- the gas-phase dissociation GeOF → GeF + O: r2SCAN-D4//ωB97X-D3(BJ) (remark: not checked against measurements) bond dissociation energy at 0 K 4.27 eV